Simulation summary

Compound; Symmetry; Case; Functional; Remark; Result
Fe5Co; P-1; -; SevenNet-0 (machine-learned potential); -; bulk modulus 135 GPa
Mg6CuZn (100) surface; I4/mmm; t_film = 11.0 Å; hybrid DFT (HSE06); doubtful: it includes the strain energy of another functional's geometry; surface energy 0.78 J/m2
Sc6Sb5Se (010) surface; C2/m; t_film = 6.1 Å; r2SCAN+D3(BJ)-ATM; -; density of states within about 0.2 eV of the Fermi level 0.556 states/eV per atom
Pd4GeSi3; Pm; Sn substituting for Si (site 3 of 3), 1 in 12; DFT (PBEsol); -; substitution energy 0.35 eV